Calculations on TaHfBa2O6 (Fm-3m, #225) with DFT (r2SCAN) yield an average volume per atom of 14 Å³ per atom.
With DFT (r2SCAN), we obtain for ZnPt5Se (P4/mmm, #123) an average volume per atom of 16 Å³ per atom.